{"formula": "CeNI", "sg": "#129", "xc": "TASK", "remark": "doubtful", "electron effective mass [m_e]": 6.70}